Simulation summary

| formula | space group | functional | remark | excess enthalpy over a mechanical mixture of I4/mmm Cu₈In and I4/mmm Au₈In [meV/atom] |
|---|---|---|---|---|
| InAu₆Cu₂ | #71 | PET-MAD-S 1.6 (machine-learned potential) | doubtful: the cell and its end members may not have kept one structure | -12.04 |